DFT results

Within MACE-MPA-0 (machine-learned potential), lanthanum yttrium oxide (space group P3m1) (uniaxially strained by +2% along [0001], zero transverse strain) is found to have an energy relative to the unstrained cell of 2.622 meV/atom and a uniaxial stress, positive in tension of 2.744 GPa.
A two-dimensional structure of ordered BiBr0.5I0.5Cl2 (+0.5% in-plane biaxial strain) was studied in PBEsol, where its hole mass (harmonic mean over directions) equals 2.822 m_e, its energy relative to the unstrained cell equals 0.038 meV/atom and its mean in-plane stress, positive in tension equals 0.082 N/m.